Simulation summary

r2SCAN+rVV10 predicts that cubic AuBi2 (Fm-3m) has an interband contribution to ε2 at 0.5 eV of 17, an interband contribution to ε2 at 0.75 eV of 28, an interband contribution to ε2 at 1 eV of 23, an interband contribution to ε2 at 1.25 eV of 14, an interband contribution to ε2 at 1.5 eV of 18 and an interband contribution to ε2 at 2 eV of 44.
r2SCAN gives MnFe2B4 (Immm) an interband contribution to ε2 at 3 eV of 12 and an interband contribution to ε2 at 5 eV of 8.0.